{"compound": "Hf2SnSiO8", "space_group": "Pmm2", "method": "RPBE", "remark": "doubtful: it includes the strain energy of another functional's geometry", "energy of mixing from HfSiO4 and HfSnO4 in the Pmma structure [meV/atom]": 0.929}